Calculated properties

Ca2Zn3 (P4/mbm), Na substituting for Ca, 1 in 12
functional: r2SCAN
near-Fermi-level density of states (DOS, window half-width ≈ 0.4 eV): 0.500 states/eV per atom

TiCo2Pt (P4/mmm), Au substituting for Pt, 25% Au
functional: r2SCAN+SOC
near-Fermi-level density of states (DOS, window half-width ≈ 0.4 eV): 0.499 states/eV per atom
total spin magnetic moment of the cell: 6.477 μB
largest on-site spin moment: 1.326 μB
maximum absolute site-resolved orbital moment m<sub>orb</sub>: 0.063 μB

hexagonal Au<sub>3</sub>Ag<sub>2</sub>In<sub>3</sub> (P6<sub>3</sub>/mcm, hexagonal), nickel dopant on a silver site (Ni<sub>Ag</sub>), site fraction 1/8
functional: HSE12s
near-Fermi-level density of states (DOS, window half-width ≈ 0.4 eV): 0.227 states/eV per atom

triclinic Ti<sub>6</sub>CN<sub>2</sub>O<sub>3</sub> (P-1, triclinic)
functional: r2SCAN
near-Fermi-level density of states (DOS, window half-width ≈ 0.4 eV): 0.405 states/eV per atom

ε-Fe<sub>5</sub>Al<sub>8</sub>, zinc dopant on an aluminum site (Zn<sub>Al</sub>) (11-fold site), site fraction 1/16
functional: r2SCAN
near-Fermi-level density of states (DOS, window half-width ≈ 0.4 eV): 0.406 states/eV per atom
near-E<sub>F</sub> spin polarization: -48.32 %
total spin magnetic moment of the cell: 17.25 μB
largest on-site spin moment: 2.330 μB

γ-MoC (P-6m2), Hf substituting for Mo, 1 in 18
functional: PBEsol
near-Fermi-level density of states (DOS, window half-width ≈ 0.4 eV): 0.300 states/eV per atom

Nb5WCN5 (Cm), neutral Nb vacancy (site 1 of 5), 36-atom cell
functional: r2SCAN+SOC
near-Fermi-level density of states (DOS, window half-width ≈ 0.4 eV): 0.234 states/eV per atom

tetragonal Ta<sub>4</sub>RhCo (P4/mcc, tetragonal), iron dopant on a cobalt site (Fe<sub>Co</sub>), site fraction 1/4
functional: HISS
near-Fermi-level density of states (DOS, window half-width ≈ 0.4 eV): 0.593 states/eV per atom

orthorhombic MnCo<sub>3</sub>PtNi<sub>3</sub> (Pmm2, orthorhombic), gallium dopant on a platinum site (Ga<sub>Pt</sub>), site fraction 1/4
functional: r2SCAN
near-Fermi-level density of states (DOS, window half-width ≈ 0.4 eV): 0.792 states/eV per atom
near-E<sub>F</sub> spin polarization: -58.54 %
total spin magnetic moment of the cell: 45.36 μB
largest on-site spin moment: 3.570 μB

D019 WIr3 (P63/mmc), Zr substituting for W, 1 in 6
functional: r2SCAN
near-Fermi-level density of states (DOS, window half-width ≈ 0.4 eV): 0.473 states/eV per atom

tetragonal ScZn<sub>2</sub>Ge (P4/mmm, tetragonal)
functional: r2SCAN
near-Fermi-level density of states (DOS, window half-width ≈ 0.4 eV): 0.283 states/eV per atom

HfWRuC (P-6m2)
functional: WC
near-Fermi-level density of states (DOS, window half-width ≈ 0.4 eV): 0.541 states/eV per atom